HSE06 predicts that Rb2AsOF5 [#107] has a c44 of 7.75 GPa, a Poisson's ratio (Hill) of 0.316, a longitudinal acoustic velocity (polycrystalline average) of 2.770 km/s, a polycrystalline transverse sound velocity of 1.436 km/s and a Debye temperature from elastic constants of 182.1 K.
PET-OMAD-S (machine-learned potential) gives MgZn3Se3Te [P3m1] a c44 of 17.23 GPa, a Poisson's ratio (Hill) of 0.326, a longitudinal acoustic velocity (polycrystalline average) of 4.089 km/s, a polycrystalline transverse sound velocity of 2.077 km/s and a Debye temperature from elastic constants of 237.9 K.
PET-MAD-S 1.6 (machine-learned potential) gives Ca2Pt2Pd2P3 [#119] a c44 of 29.15 GPa, a Poisson's ratio (Hill) of 0.348, a longitudinal acoustic velocity (polycrystalline average) of 4.593 km/s, a polycrystalline transverse sound velocity of 2.219 km/s and a Debye temperature from elastic constants of 284.0 K.
PBEsol gives L12 Fe3Ga [#221] a c44 of 135.0 GPa, a largest single-site spin moment (m_max) of 2.298 μ_B and a Poisson's ratio (Hill) of 0.345. In experiments on Fe3Ga (Fm-3m), the ordered moment is 1.5 μB (for Fe, 298 K, site A).
PBEsol gives Sn3AsTe2 [#139] a c44 of 9.14 GPa and a Poisson's ratio (Hill) of 0.356.
PET-OMat-S+D3(BJ) (machine-learned potential) predicts that CaMgGe [#129] has a c44 of 36.74 GPa, a Poisson's ratio (Hill) of 0.199, a longitudinal acoustic velocity (polycrystalline average) of 5.321 km/s, a polycrystalline transverse sound velocity of 3.263 km/s and a Debye temperature from elastic constants of 377.7 K.
PET-MAD-S 1.6 (machine-learned potential) predicts that BP [#136] has a c44 of 135.9 GPa, a Poisson's ratio (Hill) of 0.178, an empirically predicted hardness HV of 19.40 GPa, a longitudinal acoustic velocity (polycrystalline average) of 10.79 km/s, a polycrystalline transverse sound velocity of 6.750 km/s and a Debye temperature from elastic constants of 958.8 K. Experiment gives BP (F-43m) a Poisson's ratio of 0.19. Experiment gives BP (sphalerite, F-43m) a microindentation hardness of 32 GPa (100 g load). Experiment gives BP (zincblende, F-43m) a Debye temperature of 1025 K.
PET-MAD-S 1.6 (machine-learned potential) gives HfTiNbPd [#99] a c44 of 60.09 GPa, a Poisson's ratio (Hill) of 0.361, a longitudinal acoustic velocity (polycrystalline average) of 4.295 km/s, a polycrystalline transverse sound velocity of 2.002 km/s and a Debye temperature from elastic constants of 257.7 K.
PET-OMAD-S (machine-learned potential) predicts that CaLaRh4In2 [P-6m2] has a c44 of 23.03 GPa, a Poisson's ratio (Hill) of 0.354, a longitudinal acoustic velocity (polycrystalline average) of 3.605 km/s, a polycrystalline transverse sound velocity of 1.714 km/s and a Debye temperature from elastic constants of 212.6 K.
rVV10 gives InGeTe3 [#162] a c44 of 8.18 GPa and a Poisson's ratio (Hill) of 0.291.
rVV10 predicts that BiBr3 [R-3] has a c44 of 6.65 GPa and a Poisson's ratio (Hill) of 0.296.
MACE-MPA-0 (machine-learned potential) predicts that Cd4ZnO5 [#160] has a c44 of 15.06 GPa, a Poisson's ratio (Hill) of 0.405, a longitudinal acoustic velocity (polycrystalline average) of 4.388 km/s, a polycrystalline transverse sound velocity of 1.754 km/s and a Debye temperature from elastic constants of 234.4 K.